## Cu (space group Fm-3m), Al-Mo pair (Al on Cu's site and Mo on Cu's site), 108-site supercell, 4.42 Å apart, on lattice sites 4.37 Å apart, sharing 2 host neighbours
PBEsol on rescaled r2SCAN geometries results
remark: the same calculation in r2SCAN missed its lab check on indium's pairs in Cu and Ag
E_bind (> 0 attractive, < 0 repulsive): 0.048 eV